r2SCAN run on Ta5Ga3 (I4/mcm), r2SCAN structure finished: average Fermi velocity = 3.29 ×10⁵ m/s
PBEsol run on Pd3In (Pm-3m), r2SCAN structure finished: average Fermi velocity = 5.30 ×10⁵ m/s
HSE06 run on LiGe (I41/amd), r2SCAN structure finished: average Fermi velocity = 9.66 ×10⁵ m/s
LAK run on orthorhombic TaPtTe₅ (Cmcm, #63), r2SCAN structure, axes a < b < c (remark: without dispersion, so weakly bound layers or chains may lie too far apart) finished: average Fermi velocity = 7.94 ×10⁵ m/s
LAK run on tetragonal La₂Rh₂In (P4/mbm, #127), r2SCAN structure finished: average Fermi velocity = 3.81 ×10⁵ m/s
PBEsol run on CaF2-type PtGa₂, r2SCAN structure finished: average Fermi velocity = 11.2 ×10⁵ m/s
PBEsol run on Pd3Bi2S2 (C2/m), r2SCAN structure, axes c < b < a finished: average Fermi velocity = 6.02 ×10⁵ m/s
LAK run on orthorhombic NbCoSi (Pnma, #62), r2SCAN structure, axes b < a < c finished: average Fermi velocity = 2.58 ×10⁵ m/s